First-principles data

gaseous Mo(PhMe)2 by ωB97M-V//PBE0-D3(BJ) => spin multiplicity of the most stable electronic state 1
gaseous Rh(EtCp)(CO)⁻, anion of: carbonyl(ethylcyclopentadienyl)rhodium by ωB97M-V//ωB97X-D3(BJ) => spin degeneracy of the electronic ground state 2
gaseous IrOBr⁻, anion of: bromooxoiridium by ωB97M-V//ωB97X-D3(BJ) (remark: a ground state's spin is unsure) => spin degeneracy of the electronic ground state 2
gaseous BiF2 by ωB97M-V//PBE0-D3(BJ) => ground-spin-state multiplicity 2